According to PET-MAD-S 1.6 (machine-learned potential), Mg3Zr2 (R-3m) ((0001) in-plane biaxial strain of +1%) has a lowest optical phonon at the zone centre (negative if imaginary) of 57.21 cm⁻¹.